Computed values

Calculations on the (11-20) TlCdCrCl6 surface (space group P312) (t_film = 6.5 Å) with optB88-vdW yield a largest atomic spin magnetic moment of 2.747 Bohr magnetons.
Calculations on the (100) surface of BeCd4Te5 (space group Imm2) (4.4 Å film) with r²SCAN yield an ionization potential of 5.71 eV.
With r²SCAN, we obtain for a slab model of the (100) surface of V2MnPd8 (film thickness ~13 Å, plane indexed on the ordered lattice, Au replacing the outermost Pd atoms) (remark: doubtful) an E_vac − EF of 4.07 eV.
With MVS, we obtain for Fe substituting for Cu in Mg5CuO6 (space group C2/m) (1 in 4) a net spin magnetization integrated over the cell of 7 Bohr magnetons and a largest atomic spin magnetic moment of 4.065 Bohr magnetons.
With GGA-PBEsol, we obtain for the (101) Nb5S4 surface (space group I4/m) (t_film = 12.5 Å) an average DOS within approximately ±0.2 eV of the Fermi level of 0.595 states/eV per atom.
Calculations on a neutral Te vacancy (site 3 of 3) in Zn8S3Se2Te3 (space group Pm) (32-atom cell) with DD-r2SCANH yield a calculated largest spacing between adjacent energy levels near the Fermi level of 2.238 eV and a calculated HOMO-LUMO gap of 2.238 eV.
With r²SCAN, we obtain for an In_Sb center in permingeatite (Cu3SbSe4) (site fraction 1/4) a substitution energy of -1.38 eV.
Calculations on the (001) surface of BaPd4B (space group Pnma) (17.9 Å film) with GGA-PBEsol yield a surface energy of 1.11 J/m^2.
With AM05, we obtain for Ba2UCoS6 (space group Fm-3m) an average DOS within approximately ±0.4 eV of the Fermi level of 0.695 states/eV per atom, a degree of spin polarisation around EF of 43.31 % and a largest atomic spin magnetic moment of 0.563 Bohr magnetons.
Calculations on Sc4GeS3 (space group I4/mmm) with r²SCAN yield a formation energy from the elements of -1.89 eV atom⁻¹.
With BEEF-vdW, we obtain for the (100) ScZr2Zn5 surface (space group I4/mmm) (t_film = 11.1 Å) an E_vac − EF of 4.14 eV.
With GGA-PBEsol, we obtain for ordered Sr0.5Ca0.5AgAs (space group P-3m1) a formation energy from the elements of -0.78 eV atom⁻¹.
Calculations on a neutral O_i center in ordered In0.6Ga0.4Sb (space group Cm) (relative to the pure elements, supercell of 30 atoms) with GGA-PBEsol yield a formation enthalpy of -1.46 eV.
Calculations on the (11-20) surface of NiCuF6 (space group R-3) (12.2 Å film) with GGA-PBEsol yield an E_vac − EF of 8.86 eV.
With HSE, we obtain for the (100) SrPdSi3 surface (space group I4mm) (t_film = 8.5 Å) a calculated band gap of 0.00 eV.
Calculations on the (11-20) NaBeP surface (space group P-6m2) (t_film = 3.7 Å) with HSE yield a surface energy of 0.86 J/m^2.
Calculations on a neutral Vac_Co center in Hf3Co (space group Cmcm) (24-atom host supercell, Co-rich regime) with MACE-MPA-0 (machine-learned potential) yield a formation enthalpy of 1.69 eV.
With HSE, we obtain for orthorhombic-I hafnium dioxide (space group Pbca) a calculated band gap of 5.96 eV. Experimentally, HfO2 (monoclinic, P21/c) has a band gap of 6.0 eV (approximate).
Calculations on the (11-20) InSbSnS surface (space group R3m) (t_film = 4.8 Å) with HISS+SOC yield a conduction band minimum below the vacuum level of 3.80 eV.
With DFT-LDA, we obtain for the (100) surface of SrMg2SnSi (space group I4mm) (4.6 Å film) a surface energy of 0.97 J/m^2.
With sX-LDA, we obtain for Be3Se2S (space group C2/m) (remark: doubtful: it includes the strain energy of another functional's geometry) an alloy formation enthalpy from the P-3m1 parent compounds BeSe and BeS of 2.217 meV atom⁻¹.
Calculations on a neutral Vac_Ga center in Hf6PdGa2 (space group P-62m) (27-atom supercell) with r2SCAN+SOC yield an average DOS within approximately ±0.4 eV of the Fermi level of 0.864 states/eV per atom.
Calculations on a neutral Au vacancy in Au2Cu3Zn3 (space group Pmmm) (32-atom cell, from the pure elements) with GGA-PBEsol yield a formation enthalpy of 1.31 eV.
Calculations on a Li_Mg center (next to 2 Ir, 5 La, 4 Mg and 1 Rh) in Mg4La2IrRh (space group Amm2) (site fraction 1/12) with HISS yield an average DOS within approximately ±0.4 eV of the Fermi level of 0.506 states/eV per atom.